Simulation summary

DFT-r2SCAN run on Ba6Sr8Ir (R-3) finished: plasma energy = 1.49 eV, r.m.s. Fermi speed = 2.19 ×10⁵ m/s, ρ0λ product = 52.3 ×10⁻¹⁶ Ω m², smallest intraband plasma frequency = 1.29 eV, max. plasma freq. = 1.82 eV, ρ0λ along the best axis = 37.7 ×10⁻¹⁶ Ω m²
r²SCAN+U run on Na2Ba3Cr4F20 (P21/c) finished: magnetic moment per atom = 0.41 μB/atom